First-principles data

HSE06 with r2SCAN's spin-orbit shift predicts that the 2D heterostructure MoSi2N4/Sb2Te2Se has a calculated band gap Eg of the bottom layer of 0.762 eV and a calculated band gap Eg of the top layer of 2.40 eV.

r2SCAN+rVV10 predicts that PbZrO3(100) with a SrF2(110) overlayer, lattice match 2 has an interfacial work of separation of 0.694 J/m^2, a shortest interfacial contact distance of 2.23 angstrom and an interface dipole potential of -0.956 eV.

r2SCAN+rVV10 with HSE06 band edges gives the PtS(110)/monoclinic BiVO4(110) heterojunction, lattice match 3 a valence-band edge of the film above that of the substrate of 2.12 eV and a conduction-band edge of the film above that of the substrate of 0.552 eV.

r2SCAN+rVV10 with HSE06 band edges gives the YScO3(001)/K2Te(110) heterojunction a valence-band edge of the film above that of the substrate of -1.37 eV and a conduction-band edge of the film above that of the substrate of 2.16 eV.

r2SCAN+rVV10 gives Lu2O3(110) with an Ag(110) overlayer a shortest interfacial contact distance of 2.34 angstrom and an interface dipole potential of 1.35 eV.

r2SCAN+rVV10 with HSE06 band edges gives SrAg5(10-10) on top of ZnGa2Se4(100) (remark: this method failed a lab check: a barrier's change between two metals on one substrate) a Schottky barrier to the conduction band of 1.02 eV and a Schottky barrier to the valence band of 1.41 eV.

r2SCAN+rVV10 gives Au(111) with an Y2C(0001) overlayer an interfacial work of separation of 3.48 J/m^2, a shortest interfacial contact distance of 2.85 angstrom and a contact potential difference Φ(film) − Φ(substrate) of -1.10 eV.

DFT-r2SCAN gives Ho on CdS(000-1) an interfacial energy per unit area (γ_int) of -4.70 J/m^2.

r2SCAN+rVV10 gives MoSSe on PtSeTe an interlayer binding energy per unit area of 15.9 meV Å⁻², a vertical distance between the layers of 3.67 angstrom and an interface dipole energy of 0.0506 eV.

r2SCAN+rVV10 predicts that CaI2(0001) with a Pt(100) overlayer, lattice match 2 (remark: this method failed a lab check: work of separation) has an interfacial work of separation of 0.621 J/m^2.

HSE06 + spin-orbit coupling predicts that the junction between Ga0.8125In0.1875As and In0.1875Al0.1875Ga0.625As grown on GaAs(001) has a conduction-band edge of the second layer above that of the first layer of 0.199 eV, a valence-band edge of the first layer above that of the second layer of 0.102 eV, a calculated band gap Eg of the first layer of 1.03 eV and a calculated band gap Eg of the second layer of 1.34 eV.

DFT-r2SCAN predicts that the (110) facet of cubic FeSbV (F-43m, #216) has an electron work function of 4.51 eV.